First-principles data

Within DFT-r2SCAN, MgTiRhIn in No. 99 is found to have an interband ε2 (3 eV) of 25 and an interband ε2 (5 eV) of 7.4.

Within DFT-r2SCAN, Y2Pt2Zn in Immm is found to have an electrons per atom (filled shells, Y 4d) of 2.1, a band centre from the Fermi level (filled shells, Y 4d) of -2.76 eV, an electrons per atom (filled shells, Pt 5d) of 9.0, a band centre from the Fermi level (filled shells, Pt 5d) of -3.80 eV, an electrons per atom (filled shells, Zn 3d) of 10 and a band centre from the Fermi level (filled shells, Zn 3d) of -7.45 eV.

Cr3Te4 in C2/m was studied in r2SCAN+rVV10, where its net moment equals 1.4 μB/atom. Experiment gives it a saturation moment per atom of 0.857 μB (approximate, printed per Cr atom).

Within DFT-r2SCAN, ZrRhIn5 in P4/mmm is found to have a shear modulus of 39.1 GPa, a Young's modulus of 103 GPa, a Poisson ratio of 0.32, a density of 8.42 g/cm³, a hydrostatic bulk modulus of 93.8 GPa and a universal anisotropy index of 0.12.

Y3ZrZn4 in No. 123 was studied in DFT-r2SCAN, where its nearest neighbours (Zr–Zn) equals 2.90 Å and its nearest neighbours (Y–Zn) equals 3.07 Å.

TiSnS4 in No. 10 was studied in r2SCAN+rVV10, where its interband ε2 (3 eV) equals 4.7 and its interband ε2 (5 eV) equals 6.3.

CaBi2Te4 in No. 166 was studied in r2SCAN+rVV10, where its nearest neighbours (Bi–Te) equals 3.06 Å and its nearest neighbours (Ca–Te) equals 3.16 Å.

Ca3Ag2Sn in P-3m1 was studied in DFT-r2SCAN, where its plasma frequency equals 3.19 eV, its rms Fermi velocity equals 5.86 ×10⁵ m/s and its resistivity times mean free path equals 31.0 ×10⁻¹⁶ Ω m².